Computed values

Sc dissolved in RuSi (No. 221) (chemical potentials bounded by the elemental phases or spontaneous vacancy formation, competing compounds not considered) was studied in RPBE on r2SCAN geometries (remark: the same calculation in r2SCAN missed its lab check), where its equilibrium activation energy of diffusion by Si vacancies, from its most stable site (Ru-rich) equals 3.06 eV and its equilibrium activation energy of diffusion by Si vacancies, from its most stable site (Si-rich) equals 3.53 eV.

The reaction S-S + CH3OH → S-OCH3 + H-S of one molecule with one S-S bond in glassy GeS₂ (at one typical 2.05 Å bond, attacked S bonded to 1 S and 1 Ge, leaving S bonded to 1 S and 1 Ge at 101° to the bond) was studied in PBE0-D3(BJ) on r2SCAN+rVV10 geometries (remark: the same calculation in r2SCAN+rVV10 missed its lab check on reaction energies; a learned potential made the glass), where its reaction energy (from the free gas and the empty glass, negative if favourable) equals 0.76 eV.

The reaction O(surface) + 2 HBr(g) → 2 Br(surface) + H2O(g) on structurally rearranged, initially clean (001) face of monoclinic ZrO₂ with 2.8 oxygen atoms per square nanometer each replaced by 2 Br (1.07 nm² surface cell) was studied in RPBE//r2SCAN+rVV10 (remark: not checked against measurements; a rebuilt layer, which a real surface needn't reach), where its mean reaction energy (from zero up to this coverage) equals -0.92 eV and its mean reaction energy (from 0.9 per nm² up to this coverage) equals -0.38 eV.

Zn_In in bixbyite In₂O₃ (In site in a shell of 6 O, mean radius 2.19 Å, charge states +1 and 0 with net moments of 2 μB and 1 μB respectively) was studied in HISS (remark: the same atoms are lower as another defect; the carrier changes its orbital on the way; the host also self-traps holes; such barriers missed their lab check, and real ones can be far lower), where its Marcus capture barrier (hole capture at charge 0) equals 0.01 eV.

Within HSE06 (partly with r2SCAN force constants) + T-matrix and Boltzmann transport, interstitial H in zinc-blende AlP (F-43m) (charge -1, no free-carrier scattering, 1e20 defects/cm³, 300 K, relaxation-time approximation) (remark: the same calculation in r2SCAN missed its lab check on dopants that give free carriers; the defect's scattering is probably a little low; rough, as an atom is too loosely held to be harmonic) is found to have a phonon frequency (below which 50% of the heat is carried) of 3.8 THz and a phonon mean free path (below which 50% of the heat is carried) of 74 nm.

Within RPBE//rev-vdW-DF2, the reaction N2O* → NO* + N* on Ir(111) precovered with 1.9 (Cp) per nm² (1.61 nm² cell) (remark: not checked against measurements; the layer rearranges into a lower form than its reference; the layer has a lower arrangement that the search missed) is found to have a reaction energy (each species adsorbed separately) of -0.92 eV.

the aqueous conversion of [Y(H3SiO4)(OH)(H2O)6]⁺ (square antiprismatic, singlet, ligand bound by 1 O, protonated at O ×3) to [Y(H3SiO4)(OH)(H2O)5]⁺ (capped trigonal prismatic, singlet, ligand bound by 1 O, protonated at O ×3) (balanced by liquid water; ligand, in any protonation state: silicate) was studied in LC-ωPBE-D3(BJ)/SMD//B3LYP-D4 with no outer waters (remark: not checked against measurements), where its standard Gibbs energy change at 25 °C equals -4.6 kJ/mol.

The band of the N-H stretch of hydrogen-bonded NH bonded to three Al (one mode per cell) at the reacting site after the step O-H* + HfCl4 → O-HfCl3* + HCl on AlN(101̄0) passivated with one OH group on every outermost Al and one H atom on every outermost N (cell area 0.9 nm²) was studied in rev-vdW-DF2 (remark: not checked against measurements; the product may have lower forms), where its infrared intensity (per cell, field normal to the surface) equals 28 km/mol.